Simulation summary

Formula & Space group & System & Theory & Result & observed \\
\hline
SrCdF$_{4}$(11$\bar{2}$0) surface & R$\bar{3}$m & 7.9 Å thick film & DFT (PBEsol) & CBM depth below vacuum 2.64 eV & - \\
indium monotelluride (InTe) & - & atomically thin sheet & DFT (PBE) & calculated band gap 1.73 eV & - \\
TiO2 & P3221 & (10-11) surface, 7.8 Å film & Buckingham (force field) & surface formation energy 0.36 J m⁻² & TiO2 (rutile, P42/mnm): mean surface energy = 2.2 J/m² (anhydrous surface) \\
HfRuTiN$_{3}$(010) surface & Imm2 & 6.2 Å thick film & rev-vdW-DF2 & density of states within about 0.2 eV of the Fermi energy 0.156 states/eV per atom & - \\